Simulation summary

TS2 for the aqueous HCl cleavage of the Ti-N bond in the TiF3-NHTi(OH)3 cluster modelling an oxidized Ti nitride surface, 3 further explicit waters, etchant at 1 mol/L, its parts already together, a path on which the metal first binds the new group; at this point: Ti-N breaks by ωB97M-V/SMD//B3LYP-D4 -> Ti-N Wiberg bond order (bond to the leaving group) 0.05, IAO charge on the central Ti atom 1.50 e, partial charge on the leaving nitrogen from intrinsic atomic orbital analysis -0.86 e
first transition state in the aqueous cleavage of the Ti-N bond of Ti(OOH)(OH)2-NHTi(OH)3 (a cluster model of titanium nitride in peroxide) by F⁻, 3 further explicit waters, etchant at 1 mol/L, a path on which the metal first binds the new group; at this point: Ti-F forms by ωB97M-V/SMD//B3LYP-D4 -> Ti-N Wiberg bond order (bond to the leaving group) 0.53, bond order (Wiberg) of the nascent Ti–F bond 0.19
initial TS of Ti–N bond breaking in Ti(OH)3–NHTi(OH)3 (cluster model of oxidised TiN_x surface) by NH3 in aqueous solution, 3 further explicit waters, etchant at 1 mol/L, a path on which the metal first binds the new group; at this point: Ti-N forms by ωB97M-V/SMD//B3LYP-D4 -> bond order (Wiberg) of the nascent Ti–N bond 0.11